First-principles data

GaN, H-P pair ($\mathrm{H_{i}}$–$\mathrm{P_{N}}$), charge +1, Cs symmetry, local vibrational mode: the 4th highest of 6 found about its light atoms, in a phonon gap
functional: r2SCAN
remark: the structure may be metastable in r2SCAN
KE(defect H)/KE(mode): 0.35
modal KE fraction (N neighbour, 1.02 Å from defect H): 0.31
fraction of the mode's kinetic energy on a nearby P atom: 0.10
fraction of the mode's kinetic energy on a nearby Ga atom: 0.07
kinetic energy fraction of the mode localized on a Ga neighbor at 1.88 Å from the defect H: 0.02
tilt of the defect H atom's oscillation direction away from the c-axis: 90 degrees

NH$_3$-assisted hydrolysis of the Si–N bond in the silicon nitride cluster model SiF$_3$-NHSiH$_3$ in aqueous solution, 3 additional explicit H₂O, etchant at 1 mol L⁻¹, associative reaction path
functional: LC-ωPBE-D3(BJ)/SMD//B3LYP-D4
remark: this method missed its lab check; no saddle was found, so a constrained structure stands in for it
ΔG‡(TS1) vs. separated reactants (Si–O formation, 25 °C): 28.6 kJ mol⁻¹

gaseous HfCpMe2, name: (cyclopentadienyl)dimethylhafnium
functional: ωB97M-V//ωB97X-D3(BJ)
hafnium 5d content of the orbital vacated by vertical electron removal: 68 %
hafnium 6s content of the orbital vacated by vertical electron removal: 20 %
carbon 2p content of the orbital vacated by vertical electron removal: 6 %
weight of the vertical-ionisation hole orbital outside the span of the occupied free-atom shells: 5 %
r.m.s. radius of the orbital that loses an electron on vertical ionisation: 1.7 angstrom

am-In$_2$O$_3$, O atom (bonded to 4 In; 3.17 Å from the defect) at an O vacancy holding one H (charge +1; as H on metal; the missing O was bonded to 3 In; nearest metals In at 1.9 Å, In at 2.3 Å, In at 2.4 Å, In at 3.4 Å and In at 4.0 Å)
functional: r2SCAN
remark: such values missed their lab check; a learned potential made the glass
oxygen-17 quadrupolar coupling C_Q: 1.30 MHz
quadrupole asymmetry parameter η: 0.89

N-adatom 2×2 surface of InN(0001), covered with H, reaction In(CH3)3(g) + H* → In(CH3)2* + CH4(g) (exchange with a surface group; the molecule's C atom bonds to the surface group's H atom, and the rest of the molecule stays on the surface) at a surface N adatom, 1.30 nm² supercell
functional: r2SCAN+rVV10
ΔZPE‡ (transition state minus adsorbed state): -0.09 eV
ZPE correction to the apparent activation barrier, measured from the separated reactants: -0.09 eV
zero-point energy correction to the adsorption energy before reaction: 0.00 eV
change in the reaction energy on including ZPE, for separated reactants going to separated products: 0.00 eV

H_i in a-In-Ga-Zn-O (In:Ga:Zn = 2:1:2), sample #7, 161 atoms
functional: HSE06 (relaxed in HSE06)
remark: a learned potential made the glass; the activation energy is too high, to judge by measurements
percolation barrier for migration, referenced to the deepest site, charge +1: 1.41 eV

V_O defect in amorphous In-Ga-Zn oxide, In/Ga/Zn = 1/1/2, sample #3, 162 atoms
functional: r2SCAN + transition-state theory
remark: a learned potential made the glass; not checked against measurements
base-10 logarithm of the defect diffusivity in cm²/s at 100 °C, Fermi energy at the conduction band edge, with trapping at charge 0: -18.6
base-10 logarithm of the defect diffusivity in cm²/s at 200 °C, Fermi energy at the conduction band edge, with trapping at charge 0: -14.7
base-10 logarithm of the defect diffusivity in cm²/s at 300 °C, Fermi energy at the conduction band edge, with trapping at charge 0: -12.3
base-10 logarithm of the defect diffusivity in cm²/s at 400 °C, Fermi energy at the conduction band edge, with trapping at charge 0: -10.7

rutile cell of 8 TiO$_2$ formula units with 2 Ti replaced with La and 2 Li inserted interstitially, lowest arrangement found, stress-free, space group Ima2
functional: LDA
remark: not checked against measurements
calculated E$_{gap}$: 2.62 eV

gas-phase reaction Zr(OMe)4 + H2S → Zr(OMe)3(SH) + MeOH
functional: PBE0-D3(BJ)
remark: not checked against measurements; the saddle lies below the separated products; the barrier from the reactants' complex may be much higher
one-step activation enthalpy at 298 K relative to the separated reactants: 2.0 kJ mol⁻¹
ΔS$_{act}$ at 298 K, 1 bar (one step, reactants at infinite separation): -142 J/(mol K)

[Fe(CH$_4$N$_2$S)(H$_2$O)$_5$]³⁺(aq), octahedral, sextet, ligand bound by 1 S; ligand, in any protonation state: thiourea
functional: ωB97M-V/SMD//B3LYP-D4 with no outer waters
Fe charge in Knizia's intrinsic atomic orbital scheme: 1.86 e
intrinsic atomic orbital charge on the thiourea ligand: 0.43 e
average IAO charge per water ligand: 0.14 e
intrinsic atomic orbital (IAO) charge of the most positive hydrogen: 0.456 e
unpaired spin population on the Fe atom: 4.29

InGaZnO$_4$ in P2/m, monoclinic, vacancy-Si pair ($\mathrm{V_{Ga}}$–$\mathrm{Si_{Ga}}$), Ga and Zn ordered in rows, charge -1, spin 1/2, about C1 symmetry, nucleus: O with 1 Ga at 1.89 Å and 1 Zn at 2.00 Å, with the most spin
functional: HSE06
remark: this charge is never the stable one
¹⁷O isotropic hyperfine coupling constant: -45.3 MHz
electron–nuclear dipolar coupling constant T for ¹⁷O (A∥ = A$_{iso}$ + 2T): -122 MHz
electric quadrupole interaction constant eQV_zz/h of O-17: -13.2 MHz
η: 0.44
Voronoi spin population of the atom: 0.807 electrons
net s-electron spin within the atom's projector augmented-wave sphere: 0.012 electrons

the gas-phase abstraction SiHCl3 + O → SiCl3 + OH
functional: CCSD(T)//ωB97X-D3(BJ)
remark: the same calculation in ωB97M-V missed its lab check on activation energies
activation enthalpy at 298 K relative to the separated reactants on the triplet surface: 20.6 kJ mol⁻¹

the gas-phase dissociation Si(NMe2)3(OEt) → Si(NMe2)2(OEt) + NMe2
functional: r2SCAN-D4//ωB97X-D3(BJ)
remark: not checked against measurements
bond dissociation energy at 0 K: 3.88 eV

reaction Zr(N(CH3)2)4* → Zr(CH3NCH2)(N(CH3)2)3* + H* on Si-terminated ZrSi2(021) (axes c < a < b)
functional: RPBE//rev-vdW-DF2
energy of the activated complex relative to the reactant in the gas phase: 1.69 eV

c-Si (Fd-3m) at a substitutional Sb doping level of 2.3×10²⁰ cm⁻³ (atomic fraction 0.463%), periodic dopants in the neutral charge state, lattice vectors of the r2SCAN-relaxed undoped host, spin-orbit effects omitted
functional: r2SCAN
remark: not checked against measurements
free-electron count per dopant: 1

SiCl$_2$I$_2$* → SiClI$_2$* + Cl* on Ni/Si-terminated NiSi(111)
functional: RPBE//rev-vdW-DF2
remark: not checked against measurements
reaction energy at infinite separation of the adsorbed species: -1.38 eV